First-principles data

Within r²SCAN+rVV10, the band of the antisymmetric C-H stretch of CH3 bonded to Si (6 modes per cell) at the reacting site before the step O-SiMe3* + MoO2Cl2 → O-MoO2Cl* + SiMe3Cl (earlier: SiMe3(NMe2) binds at O-H and loses NMe2 as HNMe2) on α-cristobalite SiO2(101) with 4.9 single silanols per nm² (1.6 nm² cell) (remark: such values missed their lab check in r2SCAN+rVV10) is found to have a harmonic wavenumber (intensity-weighted mean) of 3094 cm-1, an anharmonic wavenumber (Morse estimate) of 2968 cm-1 and a harmonic wavenumber with D in place of H of 2288 cm-1.